First-principles data

tetragonal CaY2H4O2 (space group I4/mmm, no. 139) | r2SCAN meta-GGA | DOS effective mass of electrons m_de 2.52 m_0 | smallest principal value of the conduction-band effective mass tensor 0.78 m_0 | CB to CB+1 separation ΔE at the CBM k-point 0.74 eV | m*_DOS,h 0.42 m_0 | m_h* along the lightest direction 0.40 m_0 | hole effective mass in the heaviest direction 0.44 m_0
BaSrMgTeO6 (space group F-43m) | r2SCAN meta-GGA | volume 13.0 Å^3/atom
tetragonal NaPd3H2 (space group P4/mmm, no. 123) | r2SCAN meta-GGA | mass per unit volume 8.19 g/cm^3 | cohesive energy 3.15 eV per atom | DOS at the Fermi level 0.24 per eV per atom
trigonal Sr3Y3Cu4Si2 (space group P3m1, no. 156) | r2SCAN meta-GGA | volume 27.3 Å^3/atom